Simulation summary

[r2SCAN ΔSCF on r2SCAN+rVV10 geometries] Si(100)-(2×1), with one OH and one H on each dimer, and every OH on the same side of the row, surface Si atom (bonded to O and 2 Si, and to F of the adsorbate; 1.3 Å below the adsorbate-free surface's top heavy atom) beside reacted NF3 (split into N (on Si) and 3 × F (on Si)), coverage 0.85 per nm² (remark: other products may be lower): Si 2p3/2 binding energy (referenced to the vacuum level of the adsorbate-free surface, calibrated to one measured line) = 106.12 eV, ΔBE(Si 2p3/2) vs. the substrate peak = 2.55 eV, initial-state component of the Si 2p3/2 binding energy shift with respect to the substrate line = 1.82 eV, final-state term of ΔEB(Si 2p3/2) relative to the substrate peak = 0.73 eV
[PBEsol ΔSCF on r2SCAN+rVV10 geometries] amorphous SiO₂ surface at a coverage of 4.1 OH per nm², surface Si atom (bonded to H and 3 O; 1.2 Å below the adsorbate-free surface's top heavy atom) beside reacted AlHMe2 (split into C2H6Al (on O) and H (on Si)), areal coverage of 0.69 per square nanometer (remark: its lab check passed, but had no case like this; one small patch, and a learned potential made the glass; the surface is metastable, as it has a lower form; other products may be lower): Si 2p3/2 binding energy (referenced to the vacuum level of the adsorbate-free surface, calibrated to one measured line) = 108.26 eV, ΔBE(Si 2p3/2) vs. the substrate peak = -0.33 eV